First-principles data

At the DFT (r2SCAN) level, Ag4Au2Sn3 in C2/m shows an occupation n_5p per Sn atom of 2.9 and an E_F-referenced center of mass of the occupied Sn 5p partial DOS of -3.29 eV.